Simulation summary

Task: estimate the PET-MAD-S 1.6 (machine-learned potential) result for Ag2 K1 Rb1 Se2 [P4mm, no. 99].
Answer: bulk modulus 28 GPa

Q: What does DFT-PBEsol give for Cu1 In1 Sn1 [F4̄3m, no. 216]?
A: The bulk modulus is 73 GPa.

Task: estimate the DFT-PBEsol result for BaTa2As2O11 [R-3m].
Answer: bulk modulus 80 GPa

Task: estimate the MACE-MPA-0 (machine-learned potential) result for Co10 Nb1 V1 [C2/m, no. 12].
Answer: bulk modulus 196 GPa